Simulation summary

[r²SCAN] m-zirconium oxide, Sr_Zr–Sr_Zr complex (remark: the host may rearrange around Sr_Zr–Sr_Zr(-2)): metastable transition level above valence band (-1/-2) = 0.48 eV, metastable transition level above valence band (-2/-3) = 1.64 eV
[HSE] HfZrO4 (Pc), Mg on Hf's site next to Si on Hf's site, an ordered alloy: metastable transition level above valence band (-1/-2) = 1.31 eV, metastable transition level below conduction band (-1/-2) = 4.28 eV, metastable transition level above valence band (-2/-3) = 5.36 eV, metastable transition level below conduction band (-2/-3) = 0.23 eV
[r²SCAN] monoclinic gallia, Be_Ga–C_O complex (remark: Be_Ga–C_O(+5) has rearranged away from the named sites; Be_Ga–C_O(+5) may not be converged): metastable transition level above valence band (+5/+4) = 1.98 eV
[r²SCAN] alpha-aluminium oxide, C_Al–F_O complex (remark: C_Al–F_O(-3) has rearranged away from the named sites; C_Al–F_O can rearrange into a lower defect): metastable transition level above valence band (-2/-3) = 4.60 eV